DFT results

When phosphorus substituting for nitrogen neighboring lithium substituting for gallium in gallium mononitride (charge +1, spin 1/2, about C1 symmetry, nucleus: Ga with 3 N at 1.92 to 1.95 Å and 1 P at 2.33 Å, 2.33 Å from the atom with the most spin, mean of 2 alike) is calculated with PBEsol on HSE06 geometries (remark: this charge is never the stable one), the ⁶⁹Ga nuclear quadrupole coupling eQV_zz/h is 22.8 MHz and the net unpaired spin inside the atomic Voronoi polyhedron is 0.029 electrons.